First-principles data

alpha-TiNBr (space group Pmmn) (+0.75% biaxial strain in the (001) plane) was studied in LDA+U, where its calculated bandgap energy equals 0.91 eV.
ordered NbAs0.5P0.5 (space group Imm2, orthorhombic) (+1% uniaxial strain along [001]) was studied in GGA-PBE, where its maximum first-shell bond length around arsenic equals 2.654 angstrom and its ⟨ε⊥⟩ equals -0.261 %.
Within GGA-PBE, Li2Si (space group R-3m) (-3% uniaxial strain along [0001]) is found to have a volume of 16.6 Å³/atom.
Within GGA-PBE, ordered PbS0.5Se0.5 (space group R-3m, rhombohedral) (+0.75% biaxial strain in the (0001) plane) is found to have a (0001) out-of-plane strain of -0.749 %.
GdLaCo10 (space group Pmmm, orthorhombic) was studied in PBE+U, where its formation energy per atom equals -0.05 eV per atom.
L10 NiPt was studied in GGA-PBE, where its volume equals 13.4 Å³/atom.
PtTl4 (space group Im-3m, cubic) (at 1 GPa) was studied in GGA-PBE, where its density of states N(E) averaged over approximately EF ± 0.2 eV equals 0.636 states/eV per atom.
Within LDA, WSSe (space group P-3m1) is found to have a volume of 18.3 Å³/atom.